DFT results

compound & symmetry & functional & result \\
\hline
BaCu5In2 & Immm & DFT (r2SCAN) & PDOS(EF) of barium 5d orbitals per eV per atom of Ba 0.65; PDOS(EF) of copper 3d orbitals per eV per atom of Cu 0.091; PDOS(EF) of indium 5s orbitals per eV per atom of In 0.087; PDOS(EF) of indium 5p orbitals per eV per atom of In 0.67 \\
Ni2LaGeP & #129 & DFT (r2SCAN) & PDOS(EF) of lanthanum 5d orbitals per eV per atom of La 0.40; PDOS(EF) of lanthanum 4f orbitals per eV per atom of La 0.094; PDOS(EF) of nickel 3d orbitals per eV per atom of Ni 0.55; PDOS(EF) of germanium 4s orbitals per eV per atom of Ge 0.074; PDOS(EF) of germanium 4p orbitals per eV per atom of Ge 0.24; PDOS(EF) of phosphorus 3p orbitals per eV per atom of P 0.34 \\
InZn2RhSc4 & #166 & DFT (r2SCAN) & PDOS(EF) of scandium 3d orbitals per eV per atom of Sc 0.77; PDOS(EF) of rhodium 4d orbitals per eV per atom of Rh 0.27; PDOS(EF) of zinc 3d orbitals per eV per atom of Zn 0.014; PDOS(EF) of indium 5s orbitals per eV per atom of In 0.011; PDOS(EF) of indium 5p orbitals per eV per atom of In 0.26 \\
YbPtC2O6 & #2 & DFT (r2SCAN) & PDOS(EF) of ytterbium 5d orbitals per eV per atom of Yb 0.028; PDOS(EF) of ytterbium 4f orbitals per eV per atom of Yb 3.31; PDOS(EF) of platinum 5d orbitals per eV per atom of Pt 0.78; PDOS(EF) of carbon 2p orbitals per eV per atom of C 0.069; PDOS(EF) of oxygen 2p orbitals per eV per atom of O 0.068 \\